DFT results

Task: estimate the rVV10 result for RuO₄ (ruthenium tetroxide) (space group C2/c).
Answer: computed minimum direct band gap 2.298 eV